Calculated properties

formula; space group; case; functional; nearest-neighbour distance dNN of N (neighbour: O), charge +3 [angstrom]; nearest-neighbour distance dNN of N (neighbour: O), charge +2 [angstrom]; nearest-neighbour distance dNN of N (neighbour: O), charge 0 [angstrom]; nearest-neighbour distance dNN of N (neighbour: O), charge -1 [angstrom]
rhombohedral LaAlO3; R-3c; interstitial N; DD-RSH-CAM; 1.37; 1.32; 1.30; 1.41